Simulation summary

We ran HSE06 on r2SCAN geometries on Mn-doped Si3Ge (P-4m2, 6.25% of Ge sites substituted, 7.5×10²⁰ cm⁻³) (long-range-ordered alloy, regularly spaced neutral dopants, constrained to the pristine r2SCAN cell, no SO coupling) (remark: not checked against measurements; its carriers are neither clearly free nor bound) and found that its energy of the conduction valley at 0.33 of the way from Γ to Z relative to the band edge (undoped host) is 0.179 eV and its change on doping in the energy of the conduction valley at 0.33 of the way from Γ to Z relative to the band edge is -0.037 eV.